C7H11LaN10O6 (I212121) | r2SCAN+rVV10 | mean Bader charge (La): 2.32 e | mean Bader charge (C): 0.88 e | mean Bader charge (O): -1.27 e | mean Bader charge (N): -0.63 e | mean Bader charge (H): 0.49 e
SrPtGa3 (Cmcm) | r2SCAN | mean Bader charge (Sr): 1.39 e | mean Bader charge (Pt): -1.36 e | mean Bader charge (Ga): -0.01 e
SrPtAuAl2 (P4/nmm) | r2SCAN | mean Bader charge (Sr): 1.41 e | mean Bader charge (Pt): -3.08 e | mean Bader charge (Au): -1.69 e | mean Bader charge (Al): 1.68 e
Sb₂ScZr (I4₁/amd) | r2SCAN+rVV10 | mean Bader charge (Sc): 1.55 e | mean Bader charge (Zr): 1.53 e | mean Bader charge (Sb): -1.54 e